DFT results

According to r2SCAN ΔSCF, C on O's site next to N on O's site in beta-Ga2O3 (space group C2/m) (charge +1, on the O site with 3 Ga at 1.84 to 1.94 Å, atom: N with 1 C at 1.30 Å and 2 Ga at 1.93 to 2.08 Å, part of the defect) (remark: such values missed their lab check) has a core-level N 1s binding-energy shift (relative to N on O's site at charge -1) of 2.82 eV, an initial-state part of the N 1s shift (relative to N on O's site at charge -1) of 2.79 eV and a final-state (screening) part of the N 1s shift (relative to N on O's site at charge -1) of 0.03 eV. According to scalar-relativistic MP2, an isolated pair of neutral Rb and Tc atoms (lowest electronic state found, head-on collision, by centre-of-mass energy) (remark: not checked against measurements) has a distance of closest approach (at 3 eV) of 1.982 Å, a distance of closest approach (at 10 eV) of 1.682 Å, a distance of closest approach (at 30 eV) of 1.432 Å, a distance of closest approach (at 100 eV) of 1.149 Å, a distance of closest approach (at 300 eV) of 0.905 Å and a distance of closest approach (at 1000 eV) of 0.650 Å. According to r2SCAN+rVV10, the ligand transfer F* + Al(C2H5)3 → C2H5* + AlF(C2H5)2, which hands C2H5 to a top Zn atom (originally bonded to 4 F and 1 O) on fluorine-passivated wurtzite ZnO(10-10) with 11.9 fluorine atoms per nm² (1.34 nm² surface cell) (remark: the surface is metastable, as it has a lower form) has a length of the new C-Zn bond in the product of 1.96 Å. According to rev-vdW-DF2, substitutional N at the Ni site 1.6 Å below the Ni/Si-terminated NiSi(010) surface (c > a > b cell setting, N does not stay on the site when relaxed) (remark: this method missed its lab check on pure metals) has a substitution energy (N taken from gaseous NH3 minus 3/2 H2, Ni returned to ferromagnetic solid Ni) of 1.05 eV and a segregation energy (from the like site 5.0 Å deep, negative if this site is favored) of -1.65 eV. At the optB88-vdW//PBE0-D3(BJ) level, the gas-phase reaction Co(iPr-amd)2 → CoH(iPr-amd) + CH3CH(CH3)NC(CH3)NC(CH3)CH3 (iPr-amd: N,N'-diisopropylacetamidinate) (remark: the same calculation in ωB97M-V missed its lab check on main-group barriers; the saddle lies below the separated products) shows an activation enthalpy at 298 K (one step) of 131.8 kJ/mol. At the HSE06 + a hydrogenic model with r2SCAN's band mass level, an antimony atom occupying a tin lattice site in inverse spinel dizinc stannate (space group P4_122) (remark: the host's gap may be too narrow; this method missed its lab check) shows a transition level above valence band (+1/0) of 3.30 eV and a transition level below conduction band (+1/0) of 0.03 eV. At the transition-state theory on HSE06-D3(BJ)//r2SCAN+rVV10 level, the reaction GeH4(g) + H* → GeH3* + H2(g) (exchange with a surface group; the molecule's Ge atom gives one of its own H atoms to the leaving group, and takes the surface's) at a surface Si atom on H-covered Si(001)-2×1, strained by +1.5% in its plane (2.44 nm² cell) (remark: not checked against measurements; a lower path may exist) shows a log10 of the rate constant of crossing the barrier in s⁻¹ (from the adsorbed state, 800 °C) of 3.7. According to DFT (PBEsol), layered hexagonal (held flat) AlN with Mg on 16.7% of the cation sites and Ta on 8.33% of the cation sites (clamped to the wurtzite phase's (0001) plane at -1% biaxial strain, one quasi-random Al36Mg8Ta4N48 cell) (remark: not checked against measurements) has a lattice constant a of 3.157 Å and a lattice constant c of 4.477 Å. At the DFT (PBEsol) level, Al3Sc (space group Pm-3m) (L12 structure, in tension along [111], other stresses relaxed) shows a true tensile stress (at 15% tensile strain) of 15.3 GPa, a true tensile stress (at 17.5% tensile strain) of 15.8 GPa, a true tensile stress (at 20% tensile strain) of 16.0 GPa, a true tensile stress (at 22.5% tensile strain) of 16.1 GPa, a true tensile stress (at 25% tensile strain) of 16.1 GPa and a true tensile stress (at 27.5% tensile strain) of 16.2 GPa. According to r2SCAN with semicore states, a Ga atom (bonded to 4 O at 1.79 to 1.86 Å) in amorphous InGaZnO4 of low density (5.53 g/cm³) (defect-free, quenched sample 7) (remark: such values missed their lab check; a learned potential made the glass; the sign means little, as η is near 1) has a quadrupole coupling C_Q of ⁷¹Ga of 20.0 MHz. At the r2SCAN+rVV10 level, zinc-blende-type AlN alloyed with Be and Hf at cation fractions of 16.7% and 16.7%, respectively (stress-free, Al32Be8Hf8N48 SQS supercell, one configuration) shows an effective coordination number of N of 3.9 and a mean bond length of N of 1.904 Å. At the HSE06 hybrid DFT level, an O atom (bonded to 2 Si at 1.63 to 1.66 Å with an angle of 141°; 2.9 Å from the defect's centre; 0.7 Å into the Si from the interface) at interstitial H (charge 0; spin moment 1 μB; 0.1 Å into the Si from the interface) in a stack of (001)Si/SiO2 structure (model no. 2) (remark: one small model of the interface) shows an intrinsic-atomic-orbital (IAO) charge of O (ground state) of -0.89 e.